First-principles data

With r2SCAN, we obtain for Ca4MgTe4S [Immm] (remark: doubtful: the cell and its end members may not have kept one structure) an enthalpy of mixing ΔH<sub>mix</sub> from the Immm end members Ca<sub>4</sub>MgS<sub>5</sub> and Ca<sub>4</sub>MgTe<sub>5</sub> of 33.85 meV/atom.